Simulation summary

HSE06 gives tetragonal CuAlS2 [P-4m2, #115] a calculated bandgap of 2.79 eV. Experimentally, CuAlS2 (chalcopyrite, I-42d) has a band gap of 3.46 eV.
HISS predicts that Nb3AlC2 [P63/mmc] has a calculated bandgap of 0.00 eV.